DFT results

PET-MAD-S 1.6+D3(BJ) (machine-learned potential) gives MoSSe (space group P63mc) (+2.25% biaxial strain in the (0001) plane, other dimensions held) a strain energy per atom of 12.89 meV/atom and a mean in-plane normal stress in the tension-positive convention of 4.477 GPa.
PBEsol predicts that Ti3NbSi2Ge2 (space group Pmmm, orthorhombic) (uniaxial [010] strain of +0.75%) has a strain energy per atom of 0.179 meV/atom and a σ (uniaxial, tension positive) of 0.974 GPa.